Computed values

When NbCo3 (#186) is calculated with r²SCAN0, the Nb spin magnetic moment ms is 0.41 μB and the Co spin magnetic moment ms is 2.22 μB.

We ran revPBE on GaNb4S8 (F-43m) and found that its Nb spin magnetic moment ms is 0.00 μB.